Simulation summary

Crystal	System	Method	Remark	E_ads of the molecule (negative = bound) [eV]
amorphous SiO2 with 4.1 OH per nm²	dimethylbis(methylcyclopentadienyl)hafnium adsorbed on a full inhibitor layer of bis(dimethylamino)dimethylsilane (bound by SiMe2(NMe2)2 + H* → SiC4H12N* + C2H7N; 2.1 per nm²), less one molecule per cell,, 1.45 nm² cell	optB88-vdW//r2SCAN+rVV10	not checked against measurements; one patch of a glass that a learned potential made; the reference layer relaxed to a lower form; the slab has a lower form	-1.23